Computed values

| Compound | Space group | Theory | Density of electronic states g(E) within roughly 0.4 eV on either side of the Fermi level [states/eV per atom] |
|---|---|---|---|
| hexagonal Ga<sub>3</sub>Y<sub>5</sub> | P6<sub>3</sub>/mcm | DFT (LDA) | 1.228 |
| Pb6GeSi5 | P3m1 | DFT-PBEsol | 0.348 |